DFT results

Q: What does DFT (r2SCAN) give for GaTeI [Pnnm, No. 58]?
A: The net spin moment is 0.0 μB per atom.

Task: estimate the DFT (r2SCAN) result for KGaMo3O8 [P63mc].
Answer: heat of formation -2.0 eV per atom

Q: What does r²SCAN+rVV10 give for the (101) surface of LiGdHg10Se4S8 [P1]?
A: The specific surface energy is 0.4 J m⁻².

Q: What does DFT-PBEsol give for Ti9O2N8 [R-3m, No. 166]?
A: The heat of formation is -2.1 eV per atom.

Task: estimate the DFT-PBEsol result for LiTcP [P4/nmm, No. 129].
Answer: theoretical bandgap 0.0 eV

Task: estimate the r²SCAN+rVV10 result for the (011) surface of Ba2SnSe3F2 [Pnma].
Answer: valence band maximum below the vacuum level 5.0 eV

Task: estimate the DFT (r2SCAN) result for the (0001) surface of Mn5Ge3 [P63/mcm].
Answer: work function Φ 4.0 eV

Task: estimate the DFT (r2SCAN) result for YPd4HgCd [Cmmm, No. 65].
Answer: net spin moment 0.0 μB per atom